| Formula | Space group | Theory | Remark | Density of states within about 0.2 eV of the Fermi energy [states/eV per atom] |
|---|---|---|---|---|
| In3N2P | I-4m2 | N12 | - | 0.131 |
| WScBe₂S₃O₃ | P1, no. 1 | vdW-DF-cx | doubtful: a missing or small moment may come from starting with too little spin, or none | 0.479 |